{"compound": "amorphous Sb38S62", "method": "r2SCAN+rVV10", "remark": "this method failed its lab check; its conductivities tend to be low", "100 K thermal conductivity by the Allen-Feldman (AF) method [W/(m K)]": 0.150, "150 K thermal conductivity by the Allen-Feldman (AF) method [W/(m K)]": 0.170, "200 K thermal conductivity by the Allen-Feldman (AF) method [W/(m K)]": 0.180, "250 K thermal conductivity by the Allen-Feldman (AF) method [W/(m K)]": 0.186, "400 K thermal conductivity by the Allen-Feldman (AF) method [W/(m K)]": 0.194, "500 K thermal conductivity by the Allen-Feldman (AF) method [W/(m K)]": 0.195}